DFT results

Compound; System; Functional; Remark; Mean Cl-Si ICOHP (added Cl bonded to 1 Si) [eV]; Mean Cl-Si bond order ICOBI (added Cl bonded to 1 Si)
silicon (100) surface, initially bare with p(2×2) buckled dimers, after adsorption of 3.4 × 10¹⁴ HCl molecules/cm²; 1.18 nm^2 surface supercell; r²SCAN+rVV10; from a provisional projection; -7.06; 0.89
β-Si3N4(0001) with 6.0 NH2 and 6.0 NH per nm², after replacing 2.0 NH2 per nm² by Cl; 1.50 nm² cell; r²SCAN+rVV10; from a provisional projection; -6.95; 0.78
α-quartz SiO2(0001) with 9.7 geminal silanols per nm², after replacing 0.7 OH per nm² by Cl; 1.44 nm^2 surface supercell; r²SCAN+rVV10; from a provisional projection; -7.76; 0.85